DFT results

Crystal  Space group  Method  Result  experimental value
BaTlSn4  P6/mmm  r2SCAN+rVV10  density 7.49 g/cm³; energy above competing phases 31 meV/atom; cohesive energy 3.41 eV/atom; states at Fermi level 0.44 per eV per atom  -
AuAlS2  Ibam  r2SCAN+D4  density 5.55 g/cm³; energy above competing phases 46 meV/atom  -
TaBaNF4  P4, #75  DFT (r2SCAN)  density 5.97 g/cm³; cohesive energy 5.78 eV/atom  -
ScGa  Cmcm  DFT (r2SCAN)  density 4.78 g/cm³; energy above competing phases -35 meV/atom; cohesive energy 4.12 eV/atom; states at Fermi level 0.65 per eV per atom  -
CaPd2Al3  P6/mmm  DFT-PBE  density 5.06 g/cm³; energy above competing phases 41 meV/atom; cohesive energy 4.00 eV/atom; states at Fermi level 0.55 per eV per atom  -
Zn2F5  Cmmm  r2SCAN+rVV10  density 4.03 g/cm³; energy above competing phases 70 meV/atom; cohesive energy 3.30 eV/atom; states at Fermi level 0.32 per eV per atom  -
Sn4CdTe5  I4/m, #87  DFT (r2SCAN)  density 6.48 g/cm³; energy above competing phases 38 meV/atom; cohesive energy 2.83 eV/atom; states at Fermi level 0.06 per eV per atom  -
Ag2BaGeSe4  I222, #23  r2SCAN+rVV10  density 5.84 g/cm³; cohesive energy 3.77 eV/atom  density 5.821 g/cm³ (orthorhombic, calculated from X-ray cell)